| compound | space group | system | functional | density of states within about 0.2 eV of the Fermi level [states/eV per atom] |
|---|---|---|---|---|
| TiVSi4 | F222 | (110) surface, 4.0 Å film | DFT-PBEsol | 0.670 |